Computed values

[LAK] cubic NiS (space group Fm-3m): highest spin moment of any atom = 1.232 μB [lab value: NiS (B8 (NiAs type), P63/mmc): ordered moment = 1.5 μB (for Ni, at 0 K)]
[AM05] InGaAl2N4 (space group P-4m2): formation enthalpy = -0.9 eV per atom